First-principles data

Task: estimate the GGA-PBEsol result for In2B5P3As4 (space group R3m).
Answer: formation enthalpy 0.10 eV atom⁻¹

Q: What does GGA-PBEsol give for orthorhombic In2SSe2 (space group No. 44)?
A: The formation enthalpy is -0.49 eV atom⁻¹.